First-principles data

At the GW (G₀W₀@HSE06) level, K2ScInO4 (space group P2/m) shows a calculated band gap of 5.23 eV.

At the WC level, B19 VPt (space group Pmma) (under uniaxial strain of +3% in the [001] direction) shows a calculated band gap of 0.00 eV.

According to HSE06+D3, 2H-SnS2 (space group P-3m1) has a calculated band gap of 2.48 eV. As measured, it has a band gap of 2.2 eV (2H, indirect).

According to HSEsol, ordered Mg0.2Hg0.2Zn0.6Se (space group R3m) has a calculated band gap of 1.19 eV.

According to HSE06, Sr2PdPtO6 (space group P312) has a calculated band gap of 2.88 eV.

According to DSH, Sb2Ge2O7 (space group C2/m) (at p = 12 GPa) has a calculated band gap of 3.19 eV.

At the r2SCAN level, RbSnAlF6 (space group P1) (remark: doubtful: this method may have relaxed the cell to another structure than the given one) shows a calculated band gap of 5.13 eV.

According to mBEEF, Ti2PdSi2 (space group Immm) has a calculated band gap of 0.00 eV.

According to HSE06, TiPt2In (space group Fm-3m) (on the lattice of TiNi2In) has a calculated band gap of 0.00 eV.

At the LDA level, Ti3S5Se (space group Cm) (using the Hf3S5Se cell parameters) shows a calculated band gap of 0.21 eV.

According to SOGGA, ordered Sc0.75Ga0.25N (space group Cmmm) (-1% biaxial strain parallel to (010)) has a calculated band gap of 0.32 eV.

According to WC, D019 Mn3Ge has a calculated band gap of 0.00 eV. In the lab, Mn3Ge (phase not stated) shows a band gap of 0 eV (a metal, no gap).